Simulation summary

crystal; case; functional; remark; adsorption energy difference from the bare surface (positive if weaker) [eV]
chd adsorbed on Ru(0001) precovered with 1.3 cod per nm²; 1.59 nm² cell, chd: 1,3-cyclohexadiene, cod: 1,5-cyclooctadiene; RPBE//rev-vdW-DF2; "the same calculation in rev-vdW-DF2 missed its lab check on clean surfaces; an adsorbed state may be short-lived; the clean surface's cell may differ in width"; 0.46